{"compound": "ordered SrGa0.25Al0.75", "space_group": "Pmm2", "method": "r2SCAN", "modulus of elasticity in shear [GPa]": 17.5, "modulus of elasticity in tension [GPa]": 44.2, "Poisson's ratio ν": 0.26, "ρ_calc [g/cm3]": 3.14, "K [GPa]": 30.2, "universal anisotropy": 1.1}